Computed values

orthorhombic intermetallic YNi3Zn2 [Cmmm, No. 65] by PBEsol -> wavenumber of the lowest-lying optical phonon at the Brillouin zone centre (negative if imaginary) 94.54 cm⁻¹, electron-phonon coupling constant λ 0.303, electronic mean free path at T = 300 K 7.067 nm
tetragonal lead mercury selenide Pb3HgSe4 [P4/mmm, No. 123] by GFN1-xTB (tight binding) -> wavenumber of the lowest-lying optical phonon at the Brillouin zone centre (negative if imaginary) 31.45 cm⁻¹